DFT (PBEsol) run on W₂MoGe₂Si₄ [No. 8], neutral silicon on the tungsten site (next to 10 Si), periodic cell with 27 atoms finished: mean outward shift of the defect site's first shell of neighbours = 0.028 Å, largest shift of a host atom = 0.100 Å
DFT (PBE) run on Pt₄CuAl₁₀ [No. 139], neutral aluminum-site vacancy (site 2 of 3), periodic cell with 30 atoms finished: mean outward shift of the defect site's first shell of neighbours = 0.029 Å, largest shift of a host atom = 0.057 Å
DFT-LDA run on TiTaAl₆ [No. 65], neutral titanium on the aluminum site (site 3 of 3), +1.5% biaxial strain in the (001) plane ({110} in the parent tetragonal cell), 32-atom supercell finished: mean outward shift of the defect site's first shell of neighbours = 0.004 Å, largest shift of a host atom = 0.052 Å
DFT (r2SCAN) run on GeSi3 [P3m1], neutral Si-on-Ge antisite, 36-atom cell finished: mean outward shift of the defect site's first shell of neighbours = -0.033 Å, largest shift of a host atom = 0.037 Å